Calculated properties

1. monoclinic Zr4Nb2C3S3 (No. 15): r²SCAN resistivity times mean free path along worst axis 43.4 ×10⁻¹⁶ Ω m²
2. orthorhombic Sc2Pt5Zn (No. 55): r²SCAN resistivity times mean free path along worst axis 70.0 ×10⁻¹⁶ Ω m²
3. tetragonal Ca4PdZn (No. 123): r²SCAN resistivity times mean free path along worst axis 20.4 ×10⁻¹⁶ Ω m²
4. rhombohedral ordered NbSe0.5S1.5 (No. 166): r²SCAN+rVV10 resistivity times mean free path along worst axis 150 ×10⁻¹⁶ Ω m²
5. MgPd6Al8 (R-3): r²SCAN resistivity times mean free path along worst axis 18.1 ×10⁻¹⁶ Ω m²
6. monoclinic Mn2RhAu6 (No. 12): r²SCAN resistivity times mean free path along worst axis 23.6 ×10⁻¹⁶ Ω m²
7. orthorhombic ordered Hf0.5Zr0.5Si (No. 38): r²SCAN resistivity times mean free path along worst axis 26.2 ×10⁻¹⁶ Ω m²
8. orthorhombic CrPN3 (No. 38): r²SCAN resistivity times mean free path along worst axis 131 ×10⁻¹⁶ Ω m²
9. monoclinic CuPd2Te4 (No. 12): r²SCAN resistivity times mean free path along worst axis 14.5 ×10⁻¹⁶ Ω m²
10. rhombohedral Ca2Pd5Au12 (No. 166): r²SCAN resistivity times mean free path along worst axis 20.7 ×10⁻¹⁶ Ω m²
11. rhombohedral Bi3Sb (No. 160): r²SCAN+rVV10 resistivity times mean free path along worst axis 194 ×10⁻¹⁶ Ω m²
12. AlB2-type CaGa2 (P6/mmm): r²SCAN resistivity times mean free path along worst axis 16.6 ×10⁻¹⁶ Ω m²
13. La3Ni (Cmcm): r²SCAN resistivity times mean free path along worst axis 24.3 ×10⁻¹⁶ Ω m², spin polarisation of current -3 %
14. tetragonal Ni4Rh3Cu (No. 139): r²SCAN resistivity times mean free path along worst axis 13.0 ×10⁻¹⁶ Ω m², spin polarisation of current 17 %
15. tetragonal EuYIn2 (No. 123): r²SCAN resistivity times mean free path along worst axis 24.9 ×10⁻¹⁶ Ω m²
16. orthorhombic Y2NiTe (No. 63): r²SCAN resistivity times mean free path along worst axis 132 ×10⁻¹⁶ Ω m²
17. Co4RhS8 (C2/m): r²SCAN resistivity times mean free path along worst axis 38.6 ×10⁻¹⁶ Ω m²
18. orthorhombic Y6AgSe4 (No. 63): r²SCAN+rVV10 resistivity times mean free path along worst axis 36.7 ×10⁻¹⁶ Ω m²
19. Ca3Mg3InGa2 (P-62m): r²SCAN resistivity times mean free path along worst axis 31.3 ×10⁻¹⁶ Ω m²
20. Ti3Ga5 (Cmcm): r²SCAN resistivity times mean free path along worst axis 22.3 ×10⁻¹⁶ Ω m²
21. tetragonal TiCo2Pd (No. 123): r²SCAN resistivity times mean free path along worst axis 15.5 ×10⁻¹⁶ Ω m², spin polarisation of current -42 %
22. hexagonal Lu5In3 (No. 193): r²SCAN resistivity times mean free path along worst axis 27.6 ×10⁻¹⁶ Ω m²
23. monoclinic Ca3NiCu3 (No. 12): r²SCAN resistivity times mean free path along worst axis 30.7 ×10⁻¹⁶ Ω m²
24. tetragonal V2NiGe (No. 123): r²SCAN resistivity times mean free path along worst axis 32.8 ×10⁻¹⁶ Ω m²